Calculated properties

| Compound | Space group | Case | Method | Remark | Result |
|---|---|---|---|---|---|
| N on O's site in amorphous InGaZnO4 (cooled at 3 K/ps) | - | charge 0, with N bonded to Ga at 1.89 Å, Zn at 1.96 Å, In at 2.17 Å, In at 2.26 Å | r2SCAN | a learned potential made the glass | Bader charge of that N -1.35 e |
| gas-phase dissociative electron attachment e⁻ + GaMe2(iPr) → GaMe(iPr)⁻ + CH3 | - | - | B2GP-PLYP-D3(BJ)//ωB97X-D3(BJ) | not checked against measurements | thermochemical threshold energy at 0 K 2.14 eV |
| α-cristobalite SiO2(101) with 2.4 -OSi(CH3)3 nm⁻² and 2.4 OH nm⁻² | - | etch step (*O)Si(CH3)3 + HCl(g) → *OH + SiCl(CH3)3(g) (HCl breaking the last Si-O back bond), 1.63 nm² cell | ωB97M-V//r2SCAN+rVV10 with a CCSD(T) cluster correction | not checked against measurements | adsorption energy before reaction (negative if bound) -0.44 eV; reaction energy (from the separated reactants to the separated products) 0.16 eV; reaction energy (from the separated reactants to the adsorbed products, before desorption) -0.35 eV; desorption energy of the gaseous product 0.51 eV |
| gaseous RuI2⁻ | - | quartet, anion of: ruthenium diiodide | ωB97X-D3(BJ) | - | zero-point energy 0.029 eV |
| substrate-free HfO2 film with a thickness of 6 cation layers, cut parallel to the (001) plane of the polar Pca21 crystal | - | polar axis c, 1×2 cell, with 1 × (OH⁻ added on the positive face and H⁺ added on the negative face) per 52 Å² cell | r2SCAN+rVV10 | not checked against measurements | mean bond length of OH bound to 2 cations (at the polarization's positive face) 2.14 Å; mean Bader charge of OH bound to 2 cations (at the polarization's positive face) -0.66 e |
| the reaction MoO2Br2* → MoO2Br* + Br* on Mo(110) precovered with 10.7 O per nm² | - | 1.12 nm² cell | r2SCAN+rVV10//rev-vdW-DF2 | the same calculation in rev-vdW-DF2 missed its lab check on clean surfaces' barriers; the layer rearranges into a higher form than its reference, and a lower one may exist; it may split as it lands; the layer has a lower arrangement that the search missed; the barrier may be too high, as the path starts above the reactants' lowest state | activation barrier from the adsorbed reactant 0.66 eV |
| cubic Al3Sc (scandium trialuminide) | #221 | randomly distributed Sc vacancies, 2.9 per 100 lattice sites, or 12% of the Sc sites | PBEsol | - | shortest distance from Sc to the nearest Sc 4.00 Å; shortest distance from Sc to the nearest Al 2.82 Å; shortest distance from Al to the nearest Al 2.74 Å |
| initially bare anatase TiO2(101), after replacing 7.8 O per nm² by S | - | reaction O(surface) + H2S(g) → S(surface) + H2O(g), 1.16 nm² cell | RPBE//r2SCAN+rVV10 | not checked against measurements | mean reaction energy (from zero up to this coverage) 0.63 eV; mean reaction energy (from 5.2 per nm² up to this coverage) 1.09 eV |
| single Cu adatom on the Cu_0.75Mg_0.25 surface alloy on Cu(111) (alloyed in the top layer only) | - | - | transition-state theory on RPBE with r2SCAN+rVV10's prefactor | not checked against measurements; the added element's arrangement is assumed | rate per path of hopping in the easiest direction (25 °C) 18000 s⁻¹; rate per path of hopping in the easiest direction (100 °C) 930000 s⁻¹; rate per path of hopping in the easiest direction (250 °C) 8.2e+07 s⁻¹; rate per path of hopping in the easiest direction (400 °C) 9.8e+08 s⁻¹ |
| cyclo[C(CH2CH3)CH(O)CHCHCHCH] adsorbed on Ru(10-15) | - | - | rev-vdW-DF2 | this method missed its lab check | formation energy (against CH4(g), H2O(g) and H2(g)) 5.47 eV |
| Si2N2O | Cmc21 | interstitial H next to interstitial H, charge +1, spin 1/2, about C1 symmetry, nucleus: O with 2 Si at 1.62 to 1.63 Å, 2.42 Å from the atom with the most spin | r2SCAN on HSE06 geometries | this charge is never the stable one | quadrupole coupling eQVzz/h of ¹⁷O -5.06 MHz; net spin on the atom (in its Voronoi cell) 0.024 electrons |
| Sc/V co-doped tetragonal ZrO2 (P42/nmc) with 9.38% Sc and 9.38% V on the cation sites | - | stress-free, one quasi-random Zr26Sc3V3O64 cell | LDA | not checked against measurements | shortest edge of the pseudocubic cell 5.003 Å; middle edge of the pseudocubic cell 5.038 Å; longest edge of the pseudocubic cell 5.115 Å |
| gaseous AlCl(OEt) | - | name: chloro(ethoxo)aluminium | ωB97M-V//ωB97X-D3(BJ) | not checked against measurements | vertical ionization energy 8.41 eV; adiabatic ionization energy 7.06 eV; vertical electron affinity 1.53 eV; adiabatic electron affinity 2.08 eV; anion vertical detachment energy 2.54 eV |
| transition state in the aqueous oxidation of the Si-Ge bond of Si(GeH3)(OH)2-GeH3 (a cluster model of SiGe) by Cl2 | - | 3 further explicit waters, etchant at 1 mol/L, one-step oxidation; at this point: Si-Cl forms, Ge-Cl forms, Si-Ge breaks and Cl-Cl breaks | B3LYP-D4/C-PCM | - | Si-Ge distance (bond to the leaving group) 2.561 Å; magnitude of the imaginary frequency 198 cm-1; Si-Cl distance (forming bond) 2.913 Å; angle between the forming bond and the bond to the leaving group 62 degrees |
| Ta2N | P-31m | O trapped at a vacancy of N, the lowest of the inequivalent N sites, O next to 6 Ta | RPBE on rescaled r2SCAN geometries | not checked against measurements | binding energy of interstitial O to the vacancy (positive if they attract, without zero-point energy) 1.77 eV; binding energy of interstitial O to the vacancy (positive if they attract, with zero-point energy from r2SCAN) 1.77 eV |
| reaction 3 MoF6(g) + 7 SiH3CH3(g) → Mo3Si(s) + 6 SiF3CH3(g) + 10 H2(g) + CH4(g) | - | - | r2SCAN+rVV10//rev-vdW-DF2 | this method missed its lab check, putting depositions too far uphill | electronic reaction energy -23.44 eV; reaction free energy with each gas at 1 bar (200 °C) -27.13 eV; reaction free energy with each gas at 1 bar (300 °C) -27.85 eV; reaction free energy with each gas at 1 bar (400 °C) -28.58 eV |
| c-silicon | - | complex of a lattice vacancy and a lattice vacancy, charge -1, spin 1/2, about Cs symmetry, nucleus: Si with 3 Si at 2.36 to 2.40 Å, 3.58 Å from the atom with the most spin, mean of 2 alike | HSE06 | the ground state is unsure; may not be the lowest state of this charge; may be spin-contaminated; not the lowest state that a search found | net spin on the atom (in its Voronoi cell) 0.237 electrons; net s spin on the atom (in its PAW sphere) 0.043 electrons; net p spin on the atom (in its PAW sphere) 0.064 electrons; net d spin on the atom (in its PAW sphere) 0.002 electrons |
| gas-phase reaction Zr(NEt2)4 → Zr(NEt2)3 + NEt2 | - | - | a collision-limit estimate on r2SCAN-D4//PBE0-D3(BJ) | not checked against measurements | log10 of an upper bound on the high-pressure rate constant in s⁻¹ (200 °C) -16.5; log10 of an upper bound on the high-pressure rate constant in s⁻¹ (300 °C) -10.0; log10 of an upper bound on the high-pressure rate constant in s⁻¹ (400 °C) -5.4 |
| Ge–Si bond oxidation in GeH(GeH3)(SiH3)-SiH3 (SiGe model cluster) by aqueous HO2⁻ | - | 3 further explicit waters, etchant at 1 mol/L, multistep oxidation | ωB97M-V/C-PCM//B3LYP-D4 | this method missed its lab check; the change with temperature is unreliable; ωB97M-V's barriers for Ge and SiGe are far above those from measured etch rates | log10 of the Eyring rate per bond in s⁻¹ (80 °C, 1 mol/L of etchant) 6.4 |
| HNC⁺ formation from gas-phase HNCO (e⁻ + HNCO → HNC⁺ + O + 2e⁻) | - | parent molecule: isocyanic acid | PBE0-D3(BJ)//ωB97X-D3(BJ) | - | thermochemical threshold energy at 0 K 17.97 eV |
| alpha-quartz germania | #152 | Hf substitutional on Ge, in its lowest form at each charge | HSE06 | not checked against measurements | relaxation volume (charge 0) 20.1 Å³; slope of the formation energy with tensile biaxial strain in the (001) plane (charge 0) -70 meV/%; slope of the formation energy with tensile strain under uniaxial stress along [100] (charge 0, minimum over orientations) -43 meV/%; slope of the formation energy with tensile strain under uniaxial stress along [100] (charge 0, maximum over orientations) 7 meV/% |
| cubic GaAs (gallium arsenide) | #216 | (110) antiphase boundary, after sliding sideways from the ideal structure, with 10×10²⁰ free holes per cm³ | LDA on r2SCAN geometries | not checked against measurements | fault energy 369 mJ/m² |
| HF adsorbed on AlN(10-10), with one OH on each top Al and one H on each top N | - | coverage 1.08 per nm², intact | r2SCAN+rVV10 | the surface is metastable, as it has a lower form | net Bader charge on the adsorbate -0.08 e; vacuum level shift on adsorption 0.34 eV |
| CuAu-ordered AlGaAs2 | #115 | Sc substitutional on Al, an ordered alloy, with the pure elements as reservoirs | r2SCAN with HSE06 band edges | not checked against measurements | formation energy with Fermi level in mid gap -0.36 eV; most stable charge with Fermi level in mid gap 0.00 e |